First-principles data

| Formula | Symmetry | Case | Method | Remark | Result | experiment |
|---|---|---|---|---|---|---|
| PdNiGe | P4/nmm | Au substituting for Pd, 12.5% Au | vdW-DF-cx | - | density of states within about 0.4 eV of the Fermi energy 0.314 states/eV per atom | - |
| ScGeBiTe$_4$ | R3m | - | DFT-HSE06 | - | computed E$_g$ 1.0 eV | - |
| Mn4FeNi5 | P4/mmm | (101) surface, 10.7 Å film | DFT-r2SCAN | doubtful | spin polarization near E$_F$ -21.17 % | - |
| LaTiSb$_2$ | P4/nmm | - | DFT-HSE06 | - | computed E$_g$ 0.0 eV | - |
| MnIr$_2$Ni$_6$ | P$\bar{1}$ | - | DFT-r2SCAN | not the ground state | a-axis length 4.408 angstrom; b-axis lattice constant 4.470 angstrom; unit-cell edge length c 5.689 angstrom; mass density 12.35 g/cc; avg. NN distance r$_{NN}$ 2.475 angstrom; smallest interatomic separation 2.433 angstrom | - |
| Hg2Zn3S4Se | I-4m2 | (100) surface, 3.9 Å film | HISS+SOC | - | conduction band minimum below the vacuum level 3.5 eV | - |
| Cu$_2$ZnCl$_4$ | I$\bar{4}$2m | (101) face, t$_{film}$ = 9.5 Å | SOGGA | - | conduction band minimum below the vacuum level 3.8 eV | - |
| Mn5Si3-type Y$_5$Si$_3$ | - | antimony substituting for silicon, 1-in-12 replacement | PET-OMat-S (machine-learned potential) | - | substitution energy -0.6 eV | - |
| HfPt$_4$Se$_{10}$ | P$\bar{3}$m1 | neutral platinum interstitial, 45-atom cell, chemical potentials of the pure elements | mBEEF | doubtful: it includes the strain energy of another functional's geometry | formation energy E$_f$ 1.0 eV | - |
| TaMoO$_4$ | Cmmm | (100) face, t$_{film}$ = 10.4 Å | DFT-r2SCAN | - | E$_{vac}$ − E$_F$ 4.2 eV | - |
| Sc$_3$Fe$_4$Ge$_2$Si$_2$ | Immm | neutral scandium antisite on the germanium site, 33-atom cell, chemical potentials of the pure elements | vdW-DF2 | not the ground state; doubtful: it includes the strain energy of another functional's geometry | formation energy E$_f$ 1.7 eV | - |
| InSb-I | - | gadolinium substituting for indium, 1-in-16 replacement | HISS | - | computed widest band gap in the vicinity of the Fermi level 0.918 eV; computed ε(lowest unoccupied) − ε(highest occupied) 0.918 eV; net spin magnetic moment per cell 7 μ_B; highest spin magnetic moment among all atomic sites 7.119 μ_B | undoped InSb (F-43m): band gap = 0.17 eV (298 K) |